Simulation summary

Cd2SnSe4 in I-4 by r²SCAN+rVV10 => magnetization M 0.0 Bohr magnetons per atom
Al4Pt4Ba in P4/nmm by r2SCAN => magnetization M 0.0 Bohr magnetons per atom